{"compound": "Ta3Co3Ge2Si", "space_group": "P21/m", "method": "DFT-PBE", "lattice constant a [Å]": 6.252, "cell length b [Å]": 3.715, "unit-cell parameter c [Å]": 10.77, "β angle of the conventional unit cell [degrees]": 90.30}
{"compound": "MgCdSn2O6", "space_group": "R3", "system": "-0.75% biaxial strain in the (11-20) plane", "method": "DFT-PBE", "lattice constant a [Å]": 5.432, "unit-cell parameter c [Å]": 14.54, "theoretical density [g/cm^3]": 6.263, "avg. NN distance r_NN [Å]": 2.087, "minimum first-shell distance around Mg [Å]": 2.090, "longest Mg bond length in the first coordination shell [Å]": 2.225}
{"compound": "WMoO6", "space_group": "Amm2", "method": "DFT-PBE", "lattice constant a [Å]": 7.449, "cell length b [Å]": 5.560, "unit-cell parameter c [Å]": 5.598, "theoretical density [g/cm^3]": 5.383, "avg. NN distance r_NN [Å]": 1.799, "minimum first-shell distance around Mo [Å]": 1.740}
{"compound": "In2NAs", "space_group": "R3m", "system": "+0.8% biaxial strain in the (0001) plane", "method": "DFT-PBE", "lattice constant a [Å]": 3.969, "unit-cell parameter c [Å]": 39.55, "theoretical density [g/cm^3]": 5.881, "avg. NN distance r_NN [Å]": 2.352, "minimum first-shell distance around As [Å]": 2.573, "longest As bond length in the first coordination shell [Å]": 2.693}
{"compound": "Cr4Ir2O9F2", "space_group": "C2/m", "method": "PBE+U", "lattice constant a [Å]": 15.05, "cell length b [Å]": 3.572, "unit-cell parameter c [Å]": 10.57, "β angle of the conventional unit cell [degrees]": 133.0}
{"compound": "Er6MnSi2S14", "space_group": "P3", "method": "DFT-PBE", "lattice constant a [Å]": 9.748, "unit-cell parameter c [Å]": 5.714}
{"compound": "MnFeAs2O7", "space_group": "C2", "method": "PBE+U", "lattice constant a [Å]": 6.764, "cell length b [Å]": 8.913, "unit-cell parameter c [Å]": 4.850, "β angle of the conventional unit cell [degrees]": 102.1}
{"compound": "α-quartz germanium dioxide", "system": "+2% biaxial strain in the (0001) plane", "method": "DFT-PBEsol", "lattice constant a [Å]": 5.087, "unit-cell parameter c [Å]": 5.639, "theoretical density [g/cm^3]": 4.124, "avg. NN distance r_NN [Å]": 1.753, "minimum first-shell distance around O [Å]": 1.753, "longest O bond length in the first coordination shell [Å]": 1.758, "observed": "unstrained GeO2 (hexagonal, α-quartz type, P3121): density 4.228 g/cm³; unstrained GeO2 (α, quartz type (C8), P3121): a = 4.99, c = 5.65 Å"}
{"compound": "ScTaB2", "space_group": "Pmn21", "method": "DFT-PBEsol", "lattice constant a [Å]": 3.135, "cell length b [Å]": 6.431, "unit-cell parameter c [Å]": 4.704, "theoretical density [g/cm^3]": 8.668, "avg. NN distance r_NN [Å]": 2.140, "minimum first-shell distance around Ta [Å]": 2.381}
{"compound": "ScAl3C3", "space_group": "P63/mmc", "system": "+1% uniaxial strain along [0001]", "method": "DFT-PBEsol", "lattice constant a [Å]": 3.340, "unit-cell parameter c [Å]": 16.81, "theoretical density [g/cm^3]": 3.312, "avg. NN distance r_NN [Å]": 2.065, "minimum first-shell distance around C [Å]": 1.928, "longest C bond length in the first coordination shell [Å]": 2.059, "observed": "unstrained ScAl3C3 (P63/mmc): a = 3.355, c = 16.776 Å"}
{"compound": "AuIn", "space_group": "P4/mmm", "method": "DFT-PBEsol", "lattice constant a [Å]": 3.715, "unit-cell parameter c [Å]": 2.898, "theoretical density [g/cm^3]": 12.95, "avg. NN distance r_NN [Å]": 2.898, "smallest separation between any gold atom and another atom [Å]": 2.898}
{"compound": "Na2NiGe2O6", "space_group": "Fdd2", "method": "PBE+U", "lattice constant a [Å]": 7.659, "cell length b [Å]": 21.69, "unit-cell parameter c [Å]": 7.433}
{"compound": "Tm2CoGe2", "space_group": "C2/m", "method": "DFT-PBE", "lattice constant a [Å]": 10.28, "cell length b [Å]": 4.159, "unit-cell parameter c [Å]": 10.07, "β angle of the conventional unit cell [degrees]": 117.4}
{"compound": "calomel (mercurous chloride)", "method": "r2SCAN+D3(BJ)", "remark": "doubtful", "lattice constant a [Å]": 4.443, "observed": "a = 4.46, c = 10.91 Å (HgCl type)"}
{"compound": "germanium monosulfide", "system": "freestanding sheet, -0.75% uniaxial strain along a shortest lattice vector", "method": "DFT-PBE", "lattice constant a [Å]": 3.610, "avg. NN distance r_NN [Å]": 2.427, "height difference Δz between the highest and lowest atoms [Å]": 2.577, "minimum first-shell distance around S [Å]": 2.427, "longest S bond length in the first coordination shell [Å]": 2.453, "in-plane lateral strain [%]": 1.007}
{"compound": "Mg2YVO6", "space_group": "Cmcm", "method": "PBE+U", "lattice constant a [Å]": 7.982, "cell length b [Å]": 12.35, "unit-cell parameter c [Å]": 5.528}
{"compound": "HfWO5", "space_group": "Pmn21", "system": "-1% biaxial strain in the (100) plane", "method": "DFT (r2SCAN)", "lattice constant a [Å]": 3.861, "cell length b [Å]": 3.886, "unit-cell parameter c [Å]": 13.07, "theoretical density [g/cm^3]": 7.489, "avg. NN distance r_NN [Å]": 1.884, "minimum first-shell distance around Hf [Å]": 1.954}
{"compound": "alpha-alumina", "space_group": "R-3c", "system": "at 5 GPa", "method": "DFT-PBEsol", "lattice constant a [Å]": 4.745, "unit-cell parameter c [Å]": 12.92, "theoretical density [g/cm^3]": 4.032, "avg. NN distance r_NN [Å]": 1.849, "minimum first-shell distance around O [Å]": 1.849, "longest O bond length in the first coordination shell [Å]": 1.961, "observed": "Al2O3 (hexagonal, R-3c) at ambient pressure: density 3970 kg/m³; Al2O3 (sapphire, R-3c) at ambient pressure: a = 4.758, c = 12.991 Å (298 K)"}
{"compound": "CsRbCl2", "space_group": "P-3m1", "system": "+2% biaxial strain in the (0001) plane", "method": "DFT-PBEsol", "lattice constant a [Å]": 4.716, "unit-cell parameter c [Å]": 8.069, "theoretical density [g/cm^3]": 3.091, "avg. NN distance r_NN [Å]": 3.358, "minimum first-shell distance around Rb [Å]": 3.327, "longest Rb bond length in the first coordination shell [Å]": 3.327}
{"compound": "Mg2Ni3O8", "space_group": "P63mc", "method": "DFT-PBEsol", "lattice constant a [Å]": 5.693, "unit-cell parameter c [Å]": 9.010, "theoretical density [g/cm^3]": 4.632, "avg. NN distance r_NN [Å]": 1.878}
{"compound": "Ti3HfCP3", "space_group": "R3m", "system": "-3% uniaxial strain along [0001]", "method": "DFT-PBE", "lattice constant a [Å]": 3.457, "unit-cell parameter c [Å]": 33.78, "theoretical density [g/cm^3]": 6.083, "avg. NN distance r_NN [Å]": 2.401, "minimum first-shell distance around P [Å]": 2.442, "longest P bond length in the first coordination shell [Å]": 2.567}
{"compound": "CdZn5O6", "space_group": "P3m1", "system": "-1.5% biaxial strain in the (0001) plane", "method": "DFT-PBE", "lattice constant a [Å]": 3.281, "unit-cell parameter c [Å]": 16.58, "theoretical density [g/cm^3]": 5.750, "avg. NN distance r_NN [Å]": 2.005, "minimum first-shell distance around Zn [Å]": 1.969, "longest Zn bond length in the first coordination shell [Å]": 2.010}
{"compound": "Ir3NiO6", "space_group": "Cmmm", "method": "PBE+U", "lattice constant a [Å]": 7.235, "cell length b [Å]": 10.10, "unit-cell parameter c [Å]": 3.150}
{"compound": "MgZn2O3", "space_group": "P3m1", "system": "-2% uniaxial strain along [1-100]", "method": "DFT-PBEsol", "lattice constant a [Å]": 3.215, "unit-cell parameter c [Å]": 15.59, "theoretical density [g/cm^3]": 4.765, "avg. NN distance r_NN [Å]": 1.968, "minimum first-shell distance around Mg [Å]": 1.956, "longest Mg bond length in the first coordination shell [Å]": 1.983}